r2SCAN run on Tc₃Ge in R-3m finished: formation energy per atom = 0.22 eV atom⁻¹
PBE run on TiNbSb in I4/mmm finished: shear modulus μ = 30 GPa, elastic modulus = 83 GPa